Calculated properties

Ag2InAl (space group C2/m, No. 12) / r2SCAN / imaginary part of the interband dielectric function at 0.5 eV: 83 / imaginary part of the interband dielectric function at 0.75 eV: 59 / imaginary part of the interband dielectric function at 1 eV: 40 / imaginary part of the interband dielectric function at 1.25 eV: 25 / imaginary part of the interband dielectric function at 1.5 eV: 17 / imaginary part of the interband dielectric function at 2 eV: 17
Ta6Cr5Fe (space group Immm, No. 71) / r2SCAN / number of electrons in occupied 5d states per Ta atom: 4.0 / occupied Ta 5d band center relative to the Fermi level: -2.32 eV / number of electrons in occupied 3d states per Cr atom: 5.2 / occupied Cr 3d band center relative to the Fermi level: -1.59 eV / number of electrons in occupied 3d states per Fe atom: 6.9 / occupied Fe 3d band center relative to the Fermi level: -1.95 eV
TiMnSb (space group Pnma, No. 62) / r2SCAN / ρλ along the worst axis: 81.6 ×10⁻¹⁶ Ω m² / spin polarization of the current: -57 %
AgInSbSe4 (space group Imma, No. 74) / r2SCAN+rVV10 / density of states at the Fermi energy: 0.36 per eV per atom
V5WAl2 (space group Pbam) / r2SCAN / Fermi-level DOS including spin-orbit effects: 0.73 per eV per atom / spin-orbit-corrected cohesive energy E_coh: 4.90 eV atom⁻¹
BiFeIrO6 (space group P-31c) / HSE06 / theoretical bandgap Eg for a single spin orientation: 1.12 eV
quaternary Heusler MnCoNiSn (space group F-43m) / r2SCAN / number of electrons in occupied 3d states per Mn atom: 5.6 / occupied Mn 3d band center relative to the Fermi level: -3.08 eV / number of electrons in occupied 3d states per Co atom: 7.9 / occupied Co 3d band center relative to the Fermi level: -2.57 eV / number of electrons in occupied 3d states per Ni atom: 8.9 / occupied Ni 3d band center relative to the Fermi level: -2.66 eV
Na3Th(PO4)(P2O7) (space group P-1, No. 2) / r2SCAN / effective hole mass 15° away from the [110] direction: 4.9 mₑ / effective hole mass 21° away from the [10−1] direction: 8.9 mₑ / effective hole mass 19° away from the [1−11] direction: 22 mₑ